Simulation summary

[mBEEF] AgBrCl (Cm), two-dimensional structure, 2-layer slab: density of states within about 0.2 eV of the Fermi level = 0.738 states/eV per atom
[DFT (LDA)] InSb5Se4Te5 (Cm), two-dimensional structure, 2-layer slab: hole mass (harmonic mean over directions) = 0.368 m_e